We ran HSE06 on F on O's site next to Li on Ga's site in β-Ga2O3 (space group C2/m) (in its lowest form at each charge) (remark: not checked against measurements) and found that its transition level ε(0/−) measured from the VBM is 1.35 eV, its pressure coefficient of the (0/-1) charge transition level with respect to the valence band edge is -7 meV/GPa and its pressure coefficient of E_C − ε(0/-1) is 53 meV/GPa.
We ran r2SCAN on an Pb atom dissolved interstitially in amorphous Al₂O₃ (energetically preferred site of each cell, arithmetic mean over cells) (remark: not checked against measurements; a learned potential made the glass; inside a band) and found that its transition level ε(4+/2+) measured from the VBM is -0.40 eV.
When a substitutional Ag impurity at the Zn site (AgZn) in wurtzite ZnO (total magnetic moment 2 μB for q = +1 and 1 μB for q = 0) is calculated with HSE06, the transition level ε(+/0) measured from the VBM is 0.28 eV and the transition level ε(+/0) measured down from the CBM is 2.26 eV.
We ran r2SCAN+rVV10 on Ti on Mo's site in free-standing monolayer 2H-MoTe2 (remark: such values missed their lab check) and found that its transition level ε(−/2−) measured from the VBM is 1.15 eV, its transition level ε(−/2−) measured down from the CBM is 0.03 eV and its ε(-1/-2) vs. vacuum is -3.93 eV.